Simulation summary

| crystal | case | theory | quadrupole interaction constant eQV_zz/h for zirconium-91 [MHz] | site spin magnetisation (Voronoi-cell integration) [electrons] |
|---|---|---|---|---|
| m-zirconium(IV) oxide | defect pair of Ta replacing Zr and Y replacing Zr, charge +1, spin 1/2, about C1 symmetry, nucleus: Zr with 7 O at 2.03 to 2.34 Å, 2.17 Å from the atom with the most spin | DD-PBE0 on HSE06 geometries | 24.0 | -0.015 |